The reaction GeCl4 → GeCl3* + Cl* on dried a-SiO<sub>2</sub> with strained, exposed Si sites and 1.4 free OH/nm² (1.45 nm² cell, gas at 10 Pa) was studied in transition-state theory on HSE06-D3(BJ)//r²SCAN+rVV10 (remark: r2SCAN+rVV10 missed its lab check on sticking probabilities; one patch of a glass that a learned potential made; the product can fall back, so it assumes a further step that takes 1 s; the slab has a lower form; with estimated vibrations), where its log10 of the net rate per site in s⁻¹, ignoring competing reactions (150 °C) equals -1.3, its log10 of the net rate per site in s⁻¹, ignoring competing reactions (250 °C) equals -3.5, its log10 of the net rate per site in s⁻¹, ignoring competing reactions (350 °C) equals -5.0 and its log10 of the net rate per site in s⁻¹, ignoring competing reactions (450 °C) equals -6.0.